First-principles data

Calculations on defect chalcopyrite CdGa2Te4 [I-4] with r2SCAN shifted to the HSE06 gap + spin-orbit coupling yield a theoretical E_onset − E_g of 0.13 eV, a direct optical absorption onset E_onset at 10 μm⁻¹ of 2.47 eV, a direct-transition absorption coefficient α(589 nm) of 2.4 per μm and a theoretical maximum power conversion efficiency of a 0.5 μm thick solar cell from direct absorption of 24.3 %. Calculations on monoclinic CH2HgN5 [No. 14] with r2SCAN+rVV10 yield an effective mass of electrons of 0.87 m₀. With DFT-r2SCAN, we obtain for tetragonal rubidium thallium neptunium fluoride (Rb2TlNpF8) [No. 119] a m_e* along c of 20 m₀. Calculations on monoclinic Mn2TeSe3 [No. 6] with r2SCAN+rVV10 yield an elastic stiffness C46 of -6.7 GPa.